Calculated properties

mBJ run on CdZn2S2Se [P3m1], -1.2% biaxial strain in the (0001) plane finished: average electron effective mass = 0.24 m_e
PET-OMat-S (machine-learned potential) run on Fe3LaBa2O9 [P-3m1, No. 164], uniaxially strained by -1% along [11-20] finished: cell volume per atom = 13 A^3/atom